Calculated properties

Sc2Pd3Al intermetallic in P-3m1, trigonal, Cd substituting for Al (CdAl), 1 in 8 by HSE06 → DOS near EF (about ±0.4 eV) 0.432 states/eV per atom
Hf5AlPb2 in I4/mcm by optB88-vdW → DOS near EF (about ±0.4 eV) 0.838 states/eV per atom